| compound | case | theory | remark | result |
|---|---|---|---|---|
| α-cristobalite SiO2(101) with a single-silanol density of 4.9 nm⁻² | reaction O-H* + SiH3(NEt2) → O-SiH3* + HNEt2 (first ligand exchange), 1.63 nm² surface cell | transition-state theory on HSE06-D3(BJ)//r²SCAN+rVV10 | r2SCAN+rVV10 missed its lab check on barriers | log10 of the rate constant of crossing the barrier in s⁻¹ (from the adsorbed state, 100 °C) 6.8; log10 of the rate constant of crossing the barrier in s⁻¹ (from the adsorbed state, 200 °C) 7.8; log10 of the rate constant of crossing the barrier in s⁻¹ (from the adsorbed state, 300 °C) 8.5; log10 of the rate constant of crossing the barrier in s⁻¹ (from the adsorbed state, 400 °C) 9.0 |
| rutile SnO2(110) hydroxylated to 4.7 terminal OH and 4.7 bridging OH per nm² | C atom (in C4H10Ga; bonded to 2 H, C and Ga; one of 2 alike) of the adsorbed product of the step O-H* + GaEt3 → O-GaEt2* + C2H6, surface coverage 0.78 nm⁻² | r²SCAN ΔSCF on r²SCAN+rVV10 geometries | its lab check passed, but had no case like this; the product may have lower forms | core-level C 1s binding energy (from the vacuum level of the adsorbate-free surface, calibrated to one measured line) 288.65 eV |